Calculated properties

compound, method, remark, migration barrier of the pair of substitutional Te and a vacancy on Rh sites [eV]
Te diffusion in fcc Rh (bulk), RPBE, the same calculation in r2SCAN missed its lab check, 1.75